Calculations on intermetallic LaMg$_2$Rh$_2$ (No. 139) with r2SCAN yield a mean atoms-in-molecules (AIM) charge on La of 1.52 e, a mean atoms-in-molecules (AIM) charge on Mg of 1.46 e and a mean atoms-in-molecules (AIM) charge on Rh of -2.22 e.

Calculations on intermetallic RhPt$_6$Cu$_5$ (No. 71) with r2SCAN yield a mean atoms-in-molecules (AIM) charge on Rh of 0.18 e, a mean atoms-in-molecules (AIM) charge on Pt of -0.37 e and a mean atoms-in-molecules (AIM) charge on Cu of 0.41 e.

With r2SCAN+rVV10, we obtain for TlPSeS$_2$ (No. 71) a mean atoms-in-molecules (AIM) charge on Tl of 0.67 e, a mean atoms-in-molecules (AIM) charge on P of 1.37 e, a mean atoms-in-molecules (AIM) charge on Se of -0.25 e and a mean atoms-in-molecules (AIM) charge on S of -0.89 e.

With r2SCAN+U, we obtain for Co$_2$P$_2$O$_7$ (No. 15) a mean atoms-in-molecules (AIM) charge on Co of 1.49 e, a mean atoms-in-molecules (AIM) charge on P of 3.90 e and a mean atoms-in-molecules (AIM) charge on O of -1.54 e.

With r2SCAN+rVV10, we obtain for thallium lanthanum indium sulfide (Tl$_4$La$_3$InS$_8$) (No. 166) a mean atoms-in-molecules (AIM) charge on Tl of 0.60 e, a mean atoms-in-molecules (AIM) charge on La of 1.90 e, a mean atoms-in-molecules (AIM) charge on In of 1.42 e and a mean atoms-in-molecules (AIM) charge on S of -1.19 e.

Calculations on intermetallic ScNi$_9$Zn$_2$ (No. 123) with r2SCAN yield a mean atoms-in-molecules (AIM) charge on Sc of 1.50 e, a mean atoms-in-molecules (AIM) charge on Ni of -0.23 e and a mean atoms-in-molecules (AIM) charge on Zn of 0.31 e.

Calculations on intermetallic TiCoAl$_2$ (No. 63) with r2SCAN yield a mean atoms-in-molecules (AIM) charge on Ti of 1.31 e, a mean atoms-in-molecules (AIM) charge on Co of -3.57 e and a mean atoms-in-molecules (AIM) charge on Al of 1.13 e.

With r2SCAN, we obtain for Y7In (Fm-3m) a mean atoms-in-molecules (AIM) charge on In of -2.29 e.

Calculations on intermetallic EuCdPb (No. 186) with r2SCAN yield a mean atoms-in-molecules (AIM) charge on Eu of 1.23 e, a mean atoms-in-molecules (AIM) charge on Cd of -0.28 e and a mean atoms-in-molecules (AIM) charge on Pb of -0.96 e.

Calculations on Li4BiMnO6 (C2) with r2SCAN+U yield a mean atoms-in-molecules (AIM) charge on Li of 0.91 e, a mean atoms-in-molecules (AIM) charge on Bi of 2.53 e, a mean atoms-in-molecules (AIM) charge on Mn of 1.80 e and a mean atoms-in-molecules (AIM) charge on O of -1.33 e.

Calculations on intermetallic Sc$_4$MgPd$_2$Zn (No. 166) with r2SCAN yield a mean atoms-in-molecules (AIM) charge on Sc of 1.46 e, a mean atoms-in-molecules (AIM) charge on Mg of 1.14 e, a mean atoms-in-molecules (AIM) charge on Pd of -2.83 e and a mean atoms-in-molecules (AIM) charge on Zn of -1.33 e.

With r2SCAN, we obtain for intermetallic Sc$_4$Co$_2$PtZn (No. 166) a mean atoms-in-molecules (AIM) charge on Sc of 1.51 e, a mean atoms-in-molecules (AIM) charge on Co of -1.22 e, a mean atoms-in-molecules (AIM) charge on Pt of -2.30 e and a mean atoms-in-molecules (AIM) charge on Zn of -1.31 e.

With r2SCAN+rVV10, we obtain for γ-CuI (F-43m) a mean atoms-in-molecules (AIM) charge on Cu of 0.37 e and a mean atoms-in-molecules (AIM) charge on I of -0.37 e.

Calculations on barium magnesium bismuth antimonide (Ba$_2$Mg$_2$Bi$_2$Sb) (No. 12) with r2SCAN+rVV10 yield a mean atoms-in-molecules (AIM) charge on Ba of 1.31 e, a mean atoms-in-molecules (AIM) charge on Mg of 1.50 e, a mean atoms-in-molecules (AIM) charge on Bi of -1.83 e and a mean atoms-in-molecules (AIM) charge on Sb of -1.97 e.

Calculations on potassium cadmium antimonide (KCdSb) (No. 129) with r2SCAN+rVV10 yield a mean atoms-in-molecules (AIM) charge on K of 0.76 e, a mean atoms-in-molecules (AIM) charge on Cd of 0.29 e and a mean atoms-in-molecules (AIM) charge on Sb of -1.05 e.

With r2SCAN, we obtain for cubic perovskite RbPbF$_3$ (No. 221) a mean atoms-in-molecules (AIM) charge on Rb of 0.92 e, a mean atoms-in-molecules (AIM) charge on Pb of 1.58 e and a mean atoms-in-molecules (AIM) charge on F of -0.83 e.

With r2SCAN+U, we obtain for radium chromium neptunium oxide (Ra$_2$CrNpO$_6$) (No. 225) a mean atoms-in-molecules (AIM) charge on Ra of 1.61 e, a mean atoms-in-molecules (AIM) charge on Cr of 1.87 e, a mean atoms-in-molecules (AIM) charge on Np of 2.60 e and a mean atoms-in-molecules (AIM) charge on O of -1.28 e.

Calculations on intermetallic TaCr (No. 194) with r2SCAN yield a mean atoms-in-molecules (AIM) charge on Ta of 0.31 e and a mean atoms-in-molecules (AIM) charge on Cr of -0.31 e.

Calculations on potassium barium beryllium fluoride (K$_2$BaBe$_2$F$_8$) (No. 166) with r2SCAN yield a mean atoms-in-molecules (AIM) charge on K of 0.90 e, a mean atoms-in-molecules (AIM) charge on Ba of 1.75 e, a mean atoms-in-molecules (AIM) charge on Be of 1.78 e and a mean atoms-in-molecules (AIM) charge on F of -0.89 e.

Calculations on intermetallic CuAgAl$_2$ (No. 123) with r2SCAN yield a mean atoms-in-molecules (AIM) charge on Cu of -1.30 e, a mean atoms-in-molecules (AIM) charge on Ag of -0.60 e and a mean atoms-in-molecules (AIM) charge on Al of 0.95 e.

With r2SCAN, we obtain for intermetallic NiCu$_3$ (No. 139) a mean atoms-in-molecules (AIM) charge on Ni of -0.06 e and a mean atoms-in-molecules (AIM) charge on Cu of 0.02 e.

With r2SCAN, we obtain for EuMn$_2$GeN (No. 63) a mean atoms-in-molecules (AIM) charge on Eu of 1.49 e, a mean atoms-in-molecules (AIM) charge on Mn of 0.66 e, a mean atoms-in-molecules (AIM) charge on Ge of -1.18 e and a mean atoms-in-molecules (AIM) charge on N of -1.63 e.

Calculations on intermetallic CoNi$_9$Zn$_2$ (No. 123) with r2SCAN yield a mean atoms-in-molecules (AIM) charge on Co of 0.25 e, a mean atoms-in-molecules (AIM) charge on Ni of -0.10 e and a mean atoms-in-molecules (AIM) charge on Zn of 0.31 e.

Calculations on C$_{10}$H$_{10}$N$_4$O$_3$ (No. 5) with r2SCAN+rVV10 yield a mean atoms-in-molecules (AIM) charge on C of 0.47 e, a mean atoms-in-molecules (AIM) charge on H of 0.24 e, a mean atoms-in-molecules (AIM) charge on O of -1.23 e and a mean atoms-in-molecules (AIM) charge on N of -0.85 e.

Calculations on intermetallic BaCoIn$_6$ (No. 123) with r2SCAN yield a mean atoms-in-molecules (AIM) charge on Ba of 1.21 e, a mean atoms-in-molecules (AIM) charge on Co of -0.27 e and a mean atoms-in-molecules (AIM) charge on In of -0.16 e.

With r2SCAN, we obtain for intermetallic MnFe$_3$ (No. 225) a mean atoms-in-molecules (AIM) charge on Mn of 0.28 e and a mean atoms-in-molecules (AIM) charge on Fe of -0.09 e.

Calculations on Hf2ZrIr2CuAl3 (Amm2) with r2SCAN yield a mean atoms-in-molecules (AIM) charge on Hf of 1.68 e, a mean atoms-in-molecules (AIM) charge on Zr of 1.64 e, a mean atoms-in-molecules (AIM) charge on Ir of -3.06 e, a mean atoms-in-molecules (AIM) charge on Cu of -2.64 e and a mean atoms-in-molecules (AIM) charge on Al of 1.25 e.

With r2SCAN, we obtain for CePt2Sn2 (P4/nmm) a mean atoms-in-molecules (AIM) charge on Ce of 1.63 e, a mean atoms-in-molecules (AIM) charge on Pt of -1.33 e and a mean atoms-in-molecules (AIM) charge on Sn of 0.51 e.

Calculations on intermetallic Cs$_4$AgAu$_3$ (No. 25) with r2SCAN yield a mean atoms-in-molecules (AIM) charge on Cs of 0.72 e, a mean atoms-in-molecules (AIM) charge on Ag of -0.53 e and a mean atoms-in-molecules (AIM) charge on Au of -0.78 e.

With r2SCAN+rVV10, we obtain for C6H2O2Cl4·3H2O (P-1) a mean atoms-in-molecules (AIM) charge on C of 0.32 e, a mean atoms-in-molecules (AIM) charge on H of 0.64 e, a mean atoms-in-molecules (AIM) charge on O of -1.24 e and a mean atoms-in-molecules (AIM) charge on Cl of -0.20 e.

With r2SCAN+rVV10, we obtain for intermetallic BaSrPtAl (No. 160) a mean atoms-in-molecules (AIM) charge on Ba of 0.87 e, a mean atoms-in-molecules (AIM) charge on Sr of 0.91 e, a mean atoms-in-molecules (AIM) charge on Pt of -2.85 e and a mean atoms-in-molecules (AIM) charge on Al of 1.07 e.

With r2SCAN, we obtain for ordered Mg$_{0.9375}$Zn$_{0.0625}$ (No. 187) a mean atoms-in-molecules (AIM) charge on Zn of -2.43 e.